First-principles data

At the PBE+D3(BJ) level, a sheet of In2SeS (R3m) (4 layers) (remark: doubtful) shows an EA of 5.15 eV. At the PBE0@PBE level, P-site Bi (next to 2 Al and 2 Ga) in Al2GaInP4 (P-4m2, no. 115) (doped with 25% bismuth) shows a computed maximum bandgap in the neighbourhood of the Fermi energy of 1.420 eV and a computed electronic gap between occupied and empty levels of 1.420 eV. At the DFT (PBE) level, PbSnGe2Si16 (Pm, no. 6) shows a volume of 22.2 Å^3/atom. According to DFT (PBE), the (110) surface of chalcopyrite copper aluminum ditelluride (6.5 Å thick film) has a mean nearest-neighbour (NN) spacing of 2.584 Å, a film thickness (nucleus to nucleus) of 4.971 Å and a shortest interatomic distance of 2.557 Å.